DFT results

When TiSi₂O₆ [C222] is calculated with CHGNet 0.3.0 (machine-learned potential), the mean atomic volume is 16.1 Å³/atom.